DFT results

crystal	method	d_min(adatom–Al) at the lowest-energy adsorption site [angstrom]	vertical adatom height in the most favourable adsorption site, referenced to the clean surface's outermost atom [angstrom]	unsigned Hirshfeld spin moment of the adatom in its ground-state adsorption site [Bohr magnetons]	energy cost of moving from the fcc to the hcp hollow [eV]
a single Au adatom on Al(111) under 1.5% of biaxial compression	r2SCAN+rVV10	2.49	1.81	0.00	0.036